## amorphous InGaZnO4 of low density (5.24 g/cm³), H atom (neighbours Ga at 1.69 Å (which has 3 O), Ga at 1.82 Å (2 O); nearest O at 2.59 and 2.74 Å) at an O vacancy holding one H (charge -1; as H on metal; the missing O was bonded to 2 Ga and 1 Zn; nearest metals Ga at 1.7 Å, Ga at 1.8 Å, Zn at 3.1 Å, Zn at 3.3 Å and In at 3.4 Å)
HSE06 on r²SCAN geometries results
remark: such values missed their lab check, which had only other elements; a learned potential made the glass; metals trap two of the electrons, and in HSE06 such forms are almost never as stable as charge +1
²H NMR quadrupolar coupling parameter C_Q: 0.059 MHz
electric field gradient asymmetry parameter: 0.37